ε-Fe5Al8, bismuth substitutional on iron (BiFe) (13-fold site), 1/10 substitution | LDA | density of states within about 0.4 eV of the Fermi level: 0.704 states/eV per atom | spin polarisation near the Fermi level: -41.84 % | net spin moment of the cell: 10.93 μB | largest spin moment on one atom: 1.665 μB